| Formula | Symmetry | System | Method | Distance from the C atom to its nearest neighbour, Se (charge +2) [Å] | Displacement of the C atom from the lattice site (charge +2) [Å] | Distance from the C atom to its nearest neighbour, Se (charge +1) [Å] | Displacement of the C atom from the lattice site (charge +1) [Å] | Distance from the C atom to its nearest neighbour, Se (charge -1) [Å] | Displacement of the C atom from the lattice site (charge -1) [Å] |
|---|---|---|---|---|---|---|---|---|---|
| Zn3MgSe4 | P-43m, no. 215 | C replacing Mg, atomically ordered alloy | HSE06 hybrid DFT | 2.04 | 0.06 | 1.95 | 0.56 | 1.73 | 2.87 |